Computed values

Within r2SCAN+rVV10, chromium-doped Hf0.5Zr0.5O2, antipolar orthorhombic phase (Pbca), 12.5% of cation sites doped, 3.12% of oxygen sites vacant as compensation (stress-free, one quasi-random Hf14Zr14Cr4O62 cell) is found to have an effective coordination number of Cr of 5.7, a mean bond length of Cr of 2.028 Å, an effective coordination number of Hf of 6.6, a mean bond length of Hf of 2.119 Å, an effective coordination number of Zr of 6.7 and a mean bond length of Zr of 2.141 Å.